DFT results

clean (-111) surface of monoclinic HfO2, one impact of a neutral 50 eV Kr atom, at normal incidence, lateral offsets 0.80 Å from O (1.2 Å down from the top) and 1.59 Å from Hf (1.2 Å down from the top), surface at 0 K, at F_max on the projectile
functional: RPBE on r²SCAN geometries
remark: not checked against measurements; one trajectory, not a mean
potential energy referenced to the undisturbed surface and a distant projectile: 20.38 eV

Si(100)-(2×1) surface with all dimers doubly occupied by Cl (one per dimer atom), one impact of a neutral 5 eV F atom, incident along the surface normal, on a trajectory passing 1.91 Å from the Si atom 1.2 Å below the top and 0.14 Å from the Si atom 2.5 Å below the top, substrate at 0 K, at the moment of maximum force on the projectile
functional: r2SCAN
remark: not checked against measurements; one trajectory, not a mean
potential energy referenced to the undisturbed surface and a distant projectile: 2.21 eV